Computed values

According to r2SCAN, NiCu (space group P-6m2) has a Fermi velocity averaged over the Fermi surface of 3.700 10⁵ m/s.

According to PBEsol, NiAs-type ScTe ((0001)-plane biaxial strain: +2%) (remark: doubtful) has a Fermi velocity averaged over the Fermi surface of 3.465 10⁵ m/s.

At the PBEsol+D3(BJ) level, AuAg2Bi (space group P-6m2) (remark: doubtful) shows a Fermi velocity averaged over the Fermi surface of 9.918 10⁵ m/s.

At the PBE level, L12 LuAl3 ((001)-plane biaxial strain: +1%) (remark: doubtful) shows a Fermi velocity averaged over the Fermi surface of 6.765 10⁵ m/s.

Experimentally, CdSe (P63mc) has a shear modulus of 15.3 GPa and a Young's modulus of 41 GPa (polycrystal, 298 K). At the PBE level, rock-salt CdSe shows a Fermi velocity averaged over the Fermi surface of 4.190 10⁵ m/s, a G_VRH of 27.52 GPa, an isotropic Young's modulus in the Voigt–Reuss–Hill (VRH) scheme of 71.82 GPa, a C11 of 103.6 GPa, a C12 of 40.15 GPa and a C44 of 25.03 GPa.

According to PBEsol, CrTiCN (space group R3m) (on the lattice of VTiCN) has a Fermi velocity averaged over the Fermi surface of 2.409 10⁵ m/s, a spin polarization near the Fermi level of 47.30 % and a largest atomic spin magnetic moment of 1.562 Bohr magnetons.

According to r2SCAN, ordered Hf0.5Zr0.5N (space group P-6m2) (remark: doubtful) has a Fermi velocity averaged over the Fermi surface of 4.795 10⁵ m/s.

At the AM05 level, CoAl3 (space group Pm-3m) (remark: doubtful) shows a Fermi velocity averaged over the Fermi surface of 5.474 10⁵ m/s.